Computed values

According to HSE06, CuGaSn (space group Fmmm, orthorhombic) has an enthalpy of formation of 0.04 eV per atom.
At the SCAN+rVV10 level, KRbGeAs2 (space group Ima2, orthorhombic) (remark: doubtful: it includes the strain energy of another functional's geometry) shows an enthalpy of formation of -0.48 eV per atom.
At the HSE06 level, FePt2Ni (space group P4/mmm, tetragonal) shows an enthalpy of formation of -0.51 eV per atom.
At the vdW-DF level, Ag3H2F (space group I4/mmm) shows an enthalpy of formation of -0.24 eV per atom.
At the r²SCAN level, ZrAlGa2 (space group P4/mmm) shows an enthalpy of formation of -0.49 eV per atom.
At the MACE-MPA-0+D3(BJ) (machine-learned potential) level, ordered Mg0.2Cd0.4Zn0.4S (space group Imm2, orthorhombic) shows an enthalpy of formation of -0.91 eV per atom.
According to SevenNet-l3i5+D3(BJ) (machine-learned potential), Ba2CaMgC4O12 (space group Pm, monoclinic) has an enthalpy of formation of -2.26 eV per atom.
According to PET-OMAD-S (machine-learned potential), In4PAsN2 (space group P-42m) has an enthalpy of formation of 0.06 eV per atom.